DFT results

At the r2SCAN meta-GGA level, Ca3Au7Sn2Ge2 (Imm2) shows a magnetization M of 0.00 μ_B/atom.
At the r2SCAN meta-GGA level, NiPt2Se3 (P42/mbc) shows a mean atomic volume of 19.1 Å³ per atom.
At the r2SCAN meta-GGA level, orthorhombic La3GaN4 (Pmc21) shows a mean atomic volume of 17.2 Å³ per atom.
According to r²SCAN with independent particles and HSE06's gap, where absorption reaches 1 per μm, trigonal Tl4MgNb2O8 (P-31m) (remark: by direct transitions alone, 0.28 eV above the indirect gap) has a photon energy at which the absorption coefficient reaches 1 μm⁻¹ of 3.48 eV.
At the r²SCAN+rVV10 level, wurtzite InN (P63mc) (temperature: 300, grain: 20) shows a four-phonon scattering fraction for heat-carrying modes at 300 K from the Boltzmann transport equation with r2SCAN of 10.0 % and a κ-weighted median phonon MFP (r2SCAN, BTE, 300 K) of 273.3 nm.
At the r2SCAN meta-GGA level, orthorhombic Mg3BeS4 (Pmn21) shows an electronic dielectric permittivity ε_el (r2SCAN meta-GGA) of 4.04.
According to Boltzmann equation in r²SCAN+U, monoclinic TbBiV2W2O12 (P21) (temperature: 300) (remark: without scattering by spins) has a mean phonon thermal conductivity κ_ph at 300 K calculated using r2SCAN with a Hubbard U correction of 3.09 W/(m·K), a smallest principal value of the lattice thermal conductivity tensor at 300 K from the Boltzmann transport equation with r²SCAN+U of 2.46 W/(m·K) and a ratio of maximum to minimum directional lattice thermal conductivity at 300 K from the Boltzmann transport equation with r2SCAN+U of 1.59.
At the Boltzmann equation in r²SCAN+rVV10 level, tetragonal MgSb2 (I4122) (temperature: 300) shows a κ_l,avg (300 K, phonon BTE, r2SCAN) of 3.44 W/(m·K), a lattice thermal conductivity along the least conductive direction at 300 K (BTE, r2SCAN) of 3.05 W/(m·K), a κ_L anisotropy (max/min) at 300 K from the r²SCAN phonon BTE of 1.39, a mean relative phonon linewidth at 300 K (BTE, r2SCAN) of 1.12 % and a wave-like tunneling fraction of the lattice thermal conductivity at 300 K from the Boltzmann transport equation with r2SCAN of 1.46 %.
According to r2SCAN meta-GGA, rhombohedral Mg14GeO13 (R-3m) has an incompressibility of 152 GPa.
According to Boltzmann equation in PET-MAD, on a structure that the potential relaxed and DFT didn't, Mg2TeSe (I-42d) (temperature: 300) has an average lattice thermal conductivity at 300 K from the Boltzmann transport equation with a machine-learned potential of 11.54 W/(m·K), a largest eigenvalue of the κ_l tensor at 300 K (MLIP + BTE) of 11.86 W/(m·K), a lowest directional lattice thermal conductivity at 300 K from the Boltzmann transport equation with a machine-learning interatomic potential of 10.88 W/(m·K), a lattice thermal conductivity anisotropy ratio κ_max/κ_min at 300 K (BTE, machine-learned potential) of 1.09, a direction-averaged LTC in the isotopically pure limit at 300 K (MLP-based phonon BTE) of 12.15 W/(m·K) and a mode-averaged relative phonon linewidth ⟨Γ/ω⟩ (MLFF + BTE, 300 K) of 0.64 %.
At the r2SCAN meta-GGA level, pyrite-type ZnS2 shows a mean atomic volume of 17.6 Å³ per atom.
According to r2SCAN meta-GGA, a rhombohedral La2NiIr3(11-23) slab (R-3m) (no spin) has a vacuum work function of 3.06 eV.
At the r2SCAN meta-GGA level, an orthorhombic Be2B2O5(110) slab (Imm2) shows a surface energy per unit area of 1.02 J/m^2.
At the r2SCAN meta-GGA level, fergusonite-type SmTaO4 shows a rigidity modulus of 72 GPa and a Young modulus of 188 GPa.
According to r²SCAN+U, α-VO(SO4) has a rigidity modulus of 48 GPa and a Young modulus of 112 GPa.
According to r2SCAN meta-GGA, anti-bixbyite Zn3N2 has an E_f of -0.03 eV/atom. Experimentally, it has a formation enthalpy of -5.4 kcal/mol (298.15 K).
According to r2SCAN meta-GGA, tetragonal CoBe4 (I4/m) has an E_f of -0.15 eV/atom.
According to r2SCAN meta-GGA, triclinic Na2LiP7 (P-1) has a magnetization M of 0.00 μ_B/atom.
At the r2SCAN meta-GGA level, VMnCoGa (F-43m) shows an E_f of -0.19 eV/atom.
At the r2SCAN meta-GGA level, tetragonal Mg5ZrAg4In2 (P4/mmm) shows an E_f of -0.23 eV/atom.
At the r2SCAN meta-GGA level, ZrMoN2 (Pnma) shows an incompressibility of 292 GPa.
At the HSE06 hybrid DFT level, zinc blende AlN shows a magnetization M of 0.00 μ_B/atom.
According to DFT (PBEsol), a rhombohedral HfZrOsPdSb2(01-15) slab (R3m) (remark: may be polar) has a surface energy per unit area of 1.79 J/m^2.
According to isotropic Eliashberg theory in r²SCAN, orthorhombic BaSn (Cmcm) has an isotropic Eliashberg T_c (r2SCAN) of 0.0 K.